First-principles data

At the r2SCAN level, Hf4N3 in C2/m shows a nearest neighbours (Hf–N) of 2.22 Å. According to r2SCAN, PtBa2RbO4 in I4/mmm has an electron mass (in the ab plane) of 5.1 m_e and an electron mass (along c) of 15 m_e. At the r2SCAN+rVV10 shifted to the HSE06 gap level, C13H10ClN3OS in P-1 shows a refractive index at 589 nm (nearly perpendicular to the ab plane) of 1.76, a refractive index at 589 nm (at 56° from a) of 1.91 and a refractive index at 589 nm (at 33° from b) of 2.02. At the r2SCAN+U shifted to the HSE06 gap level, CaNiVO(PO4)2 in Pnma shows an onset of direct absorption at 1 per μm of 3.57 eV, a calculated onset above band gap of 0.08 eV, an onset of direct absorption at 10 per μm of 4.76 eV, a direct absorption at 589 nm of 0.00 per μm and an efficiency of an ideal solar cell 0.5 μm thick by direct absorption of 0.4 %.